crystal	symmetry	case	functional	remark	result
m-HfO2	-	carbon at an interstitial site (C_i), ground-state configuration in each charge state	HSE06	an unsure charge correction; not checked against measurements	trace of the relaxation volume tensor for q = +4, EF at the VBM 3.4 Å³; relaxation volume in charge state +4 with the Fermi level at the conduction band minimum 3.6 Å³
wurtzite AlN	P6_3mc, hexagonal	zirconium substitutional on aluminum paired with hydrogen at an interstitial site (Zr_Al–H_i), ground-state configuration in each charge state	DD-r²SCAN	not checked against measurements	trace of the relaxation volume tensor for q = -1, EF at the VBM 13.4 Å³; relaxation volume in charge state -1 with the Fermi level at the conduction band minimum 6.4 Å³; dE_f/dε_∥ ((001) biaxial strain, tension positive, charge state -1, EF = E_VBM) -444 meV/%; rate of change of the formation energy with uniaxial-stress tensile strain along [100], q = -1, Fermi energy at the valence band edge, lowest value over orientations -165 meV/%; upper limit over orientations of the formation energy vs. tensile strain slope, uniaxial stress along [100], charge -1, Fermi energy at the valence band edge -144 meV/%
rhombohedral LaAlO3	R-3c	interstitial Cu, in the lowest form on its migration path	r²SCAN	rough, as the host's stress is far from linear; depends on the cell's size; not checked against measurements	trace of the relaxation volume tensor for q = +2, EF at the VBM 15.7 Å³; relaxation volume in charge state +2 with the Fermi level at the conduction band minimum 13.8 Å³
CuAl	C2/m	Ru on Al's site, the 4i Al site whose nearest neighbor is Cu at 2.50 Å, cell with β = 125°	r²SCAN	-	relaxation volume in a 240-site supercell -0.1 Å³; shortest defect–Al distance 2.56 angstrom; off-centre displacement of the Ru defect atom from its site 0.09 angstrom; net atomic charge of the Ru defect atom from Bader analysis -0.92 e
4H-SiC	P6_3mc, hexagonal	cobalt substitutional on silicon (Co_Si), ground-state configuration in each charge state	HSE06	not checked against measurements	Ω_rel at q = 0 1.5 Å³; dE_f/dε for biaxial strain in the (001) plane, tension positive, q = 0 34 meV/%; dE_f/dε (uniaxial stress ∥ [100], tensile ε > 0, q = 0) 13 meV/%
c-Si	-	titanium at an interstitial site (Ti_i), most stable configuration on the diffusion path	HSE06	the same calculation in r2SCAN missed its lab check	Ω_rel at q = 0 5.6 Å³
Al3V	I4/mmm, tetragonal	vanadium on the aluminum site, Al on 2b sites, Al3Ti prototype (D0_22)	r²SCAN	it's magnetic in only some functionals	relaxation volume in a 256-site supercell 0.3 Å³; shortest defect–V distance 2.68 angstrom; μ_V of the defect atom (local, > 0 if aligned with the cell moment) 0.86 Bohr magnetons
CoSi2	Fm-3m, cubic	vanadium substitutional on silicon	r²SCAN	-	relaxation volume in a 192-site supercell 2.7 Å³; shortest defect–Co distance 2.29 angstrom; net atomic charge of the V defect atom from Bader analysis 1.17 e
alpha-Al2O3	R-3c, rhombohedral	cadmium substitutional on aluminum (Cd_Al), ground-state configuration in each charge state	DD-r²SCAN	not checked against measurements	trace of the relaxation volume tensor for q = +1, EF at the VBM 10.3 Å³; relaxation volume in charge state +1 with the Fermi level at the conduction band minimum 18.3 Å³
rutile SnO2	P4_2/mnm, tetragonal	copper substitutional on tin (Cu_Sn), ground-state configuration in each charge state	HSEsol	the spin is unsure; not checked against measurements	Ω_rel at q = 0 -4.4 Å³
cubic In2O3	-	iron substitutional on indium (Fe_In), ground-state configuration in each charge state	DD-r²SCAN	not checked against measurements	trace of the relaxation volume tensor for q = +2, EF at the VBM -8.4 Å³; relaxation volume in charge state +2 with the Fermi level at the conduction band minimum 3.0 Å³
Ta	Im-3m, cubic	substitutional copper (Cu_Ta)	RPBE	the same calculation in PBEsol missed its lab check	relaxation volume ΔV_rel -5.1 Å³; dE_f/dε for biaxial strain in the (110) plane, tension positive 59 meV/%; ∂E_form/∂ε for [100] uniaxial loading with free lateral relaxation, tensile strain positive 15 meV/%
face-centered cubic Rh	-	substitutional niobium (Nb_Rh)	RPBE	the same calculation in PBEsol missed its lab check	relaxation volume ΔV_rel 3.4 Å³; dE_f/dε for biaxial strain in the (111) plane, tension positive -76 meV/%; ∂E_form/∂ε for [100] uniaxial loading with free lateral relaxation, tensile strain positive -20 meV/%
MnP-type NiSi	Pnma, orthorhombic	chromium substitutional on nickel paired with the nickel vacancy (Cr_Ni–V_Ni), most stable configuration on the diffusion path	PBEsol	a rival form or path lies close; not checked against measurements	relaxation volume ΔV_rel -1.7 Å³
α-quartz SiO2	-	silicon interstitial (Si_i), ground-state configuration in each charge state	r²SCAN	a doubtful state; depends on the cell's size; not checked against measurements	trace of the relaxation volume tensor for q = +1, EF at the VBM 41.4 Å³; relaxation volume in charge state +1 with the Fermi level at the conduction band minimum 56.3 Å³
zinc-blende GaAs	-	oxygen substitutional on arsenic paired with the gallium vacancy (O_As–V_Ga), ground-state configuration in each charge state	HSE06	-	Ω_rel at q = 0 -28.5 Å³; dE_f/dε for biaxial strain in the (001) plane, tension positive, q = 0 147 meV/%; lowest slope of formation energy vs. tensile strain among defect orientations, uniaxial stress along [110], charge 0 15 meV/%; rate of change of the formation energy with uniaxial-stress tensile strain along [110], q = 0, highest value over orientations 129 meV/%
OsAl	Pm-3m, cubic	osmium vacancy (V_Os)	r²SCAN	-	relaxation volume in a 216-site supercell -2.2 Å³; separation between the vacancy center and the closest aluminum atom 2.56 angstrom
theta-CuAl2	-	cobalt substitutional on aluminum (Co_Al)	PBEsol	not checked against measurements	relaxation volume ΔV_rel -8.6 Å³; local magnetic moment on the solute atom 0.0 Bohr magnetons; change in total magnetic moment due to the defect 0.0 Bohr magnetons; dE_f/dε for biaxial strain in the (001) plane, tension positive 16 meV/%; ∂E_form/∂ε for [100] uniaxial loading with free lateral relaxation, tensile strain positive 5 meV/%
zinc-blende AlAs	-	carbon substitutional on arsenic paired with the arsenic vacancy (C_As–V_As), ground-state configuration in each charge state	DD-r²SCAN	not checked against measurements	trace of the relaxation volume tensor for q = +2, EF at the VBM -12.5 Å³; relaxation volume in charge state +2 with the Fermi level at the conduction band minimum -18.3 Å³; (dE_f/dε_∥)_min over orientations, (001) biaxial strain, tension positive, q = +2, EF = E_VBM 24 meV/%; maximum dE_f/dε over defect orientations for biaxial tensile strain in the (001) plane, q = +2, EF at the VBM 84 meV/%; rate of change of the formation energy with uniaxial-stress tensile strain along [110], q = +2, Fermi energy at the valence band edge, lowest value over orientations -11 meV/%; upper limit over orientations of the formation energy vs. tensile strain slope, uniaxial stress along [110], charge +2, Fermi energy at the valence band edge 43 meV/%
fcc Ag	-	substitutional rhenium (Re_Ag)	r²SCAN	the same calculation in PBEsol missed its lab check	relaxation volume ΔV_rel -1.9 Å³; dE_f/dε for biaxial strain in the (111) plane, tension positive 13 meV/%; ∂E_form/∂ε for [100] uniaxial loading with free lateral relaxation, tensile strain positive 2 meV/%
TiAl	P4/mmm, tetragonal	hydrogen hopping between interstitial positions, H adjacent to 1 Al and 2 Ti at the highest saddle for diffusion parallel to the (001) plane	r²SCAN	run without spin, though r2SCAN would give the crystal moments; rough, from a coarse k-mesh	relaxation volume ΔV_rel 3.7 Å³
wurtzite GaN	-	boron substitutional on gallium paired with a fluorine substitutional on nitrogen (B_Ga–F_N), ground-state configuration in each charge state	HSE06	not checked against measurements	trace of the relaxation volume tensor for q = +2, EF at the VBM -3.9 Å³; relaxation volume in charge state +2 with the Fermi level at the conduction band minimum 8.3 Å³; dE_f/dε_∥ ((001) biaxial strain, tension positive, charge state +2, EF = E_VBM) -28 meV/%; rate of change of the formation energy with uniaxial-stress tensile strain along [100], q = +2, Fermi energy at the valence band edge, lowest value over orientations -47 meV/%; upper limit over orientations of the formation energy vs. tensile strain slope, uniaxial stress along [100], charge +2, Fermi energy at the valence band edge 66 meV/%
zinc-blende Si0.5Ge0.5	-	silicon vacancy (V_Si), ordered phase of the alloy, minimum-energy defect configuration at each q	DD-r²SCAN	not checked against measurements	trace of the relaxation volume tensor for q = +1, EF at the VBM -6.8 Å³; relaxation volume in charge state +1 with the Fermi level at the conduction band minimum -9.5 Å³; (dE_f/dε_∥)_min over orientations, (001) biaxial strain, tension positive, q = +1, EF = E_VBM 17 meV/%; maximum dE_f/dε over defect orientations for biaxial tensile strain in the (001) plane, q = +1, EF at the VBM 63 meV/%; rate of change of the formation energy with uniaxial-stress tensile strain along [110], q = +1, Fermi energy at the valence band edge, lowest value over orientations -27 meV/%; upper limit over orientations of the formation energy vs. tensile strain slope, uniaxial stress along [110], charge +1, Fermi energy at the valence band edge 43 meV/%
β-Si3N4	-	aluminum substitutional on silicon paired with hydrogen at an interstitial site (Al_Si–H_i), ground-state configuration in each charge state	DD-r²SCAN	not checked against measurements	Ω_rel at q = 0 6.0 Å³; dE_f/dε for biaxial strain in the (001) plane, tension positive, q = 0 -150 meV/%; lowest slope of formation energy vs. tensile strain among defect orientations, uniaxial stress along [100], charge 0 -57 meV/%; rate of change of the formation energy with uniaxial-stress tensile strain along [100], q = 0, highest value over orientations -22 meV/%
ZrSi	Cmcm, orthorhombic	zirconium interstitial (Zr_i), non-split, open-site interstitial, lowest E_f of those found	r²SCAN	-	relaxation volume in a 96-site supercell 32.0 Å³; net atomic charge of interstitial Zr from Bader analysis 0.37 e
CuAu-I ordered In0.5Ga0.5As	P-4m2, tetragonal	silicon at an interstitial site (Si_i), ordered alloy, lowest-energy configuration along the migration path	r²SCAN	a rival form or path lies close; not checked against measurements	trace of the relaxation volume tensor for q = +2, EF at the VBM 27.9 Å³; relaxation volume in charge state +2 with the Fermi level at the conduction band minimum 58.6 Å³
Mo3Si	Pm-3n, cubic	phosphorus at an interstitial site (P_i)	r²SCAN	a host atom left its site as it relaxed	relaxation volume in a 216-site supercell 21.4 Å³; shortest defect–Si distance 1.99 angstrom; net atomic charge of the P defect atom from Bader analysis -1.51 e
Al3Lu	Pm-3m	Lu on Al's site paired with interstitial Al, lowest such form found	r²SCAN	-	relaxation volume in a 108-site supercell 39.7 Å³
B4 ZnO	-	gallium substitutional on zinc (Ga_Zn), ground-state configuration in each charge state	r²SCAN	not checked against measurements	trace of the relaxation volume tensor for q = +1, EF at the VBM 1.5 Å³; relaxation volume in charge state +1 with the Fermi level at the conduction band minimum 3.2 Å³; dE_f/dε_∥ ((001) biaxial strain, tension positive, charge state +1, EF = E_VBM) -27 meV/%; first derivative of the defect formation energy with respect to tensile strain, [100] uniaxial stress, q = +1, Fermi level pinned at the top of the valence band -7 meV/%
hexagonal La2O3	P-3m1	vacancy of O, in its lowest form at each charge	r²SCAN	not checked against measurements	trace of the relaxation volume tensor for q = +1, EF at the VBM 4.5 Å³; relaxation volume in charge state +1 with the Fermi level at the conduction band minimum 4.8 Å³
ordered Hf0.5Zr0.5O2	Pc, monoclinic	titanium at an interstitial site (Ti_i), ordered alloy, lowest-energy configuration along the migration path	PBEsol	depends on the cell's size; a rival form or path lies close; not checked against measurements	trace of the relaxation volume tensor for q = +2, EF at the VBM 15.6 Å³; relaxation volume in charge state +2 with the Fermi level at the conduction band minimum 20.1 Å³
Ge	P63/mmc	Pb on Ge's site at the I3 (T2) stacking fault on (0001), charge 0	r²SCAN (VASP)	-	defect relaxation volume away from the fault, in the bulk-like region 14.7 Å³